Computed values

ωB97M-V/SMD//B3LYP-D4 with no outer waters run on [In(C2H8N2)(OH)(H2O)3]2+ cation in aqueous media, octahedral, singlet, ligand bound by 2 amine N; ligand, in any protonation state: ethylenediamine finished: lowest Wiberg bond order from In to the ligand's amine N = 0.35, highest Wiberg bond order from In to the ligand's amine N = 0.37, WBO(In–OH) = 0.61, lowest Wiberg index between indium and an aqua ligand = 0.26, largest In–water Wiberg bond order = 0.27
ωB97M-V/SMD//B3LYP-D4 with no outer waters run on aqueous species In(C2H8N2)(H2O)4³⁺, octahedral, singlet, ligand bound by 2 amine N; ligand, in any protonation state: ethylenediamine finished: lowest Wiberg bond order from In to the ligand's amine N = 0.39, highest Wiberg bond order from In to the ligand's amine N = 0.40, lowest Wiberg index between indium and an aqua ligand = 0.30, largest In–water Wiberg bond order = 0.32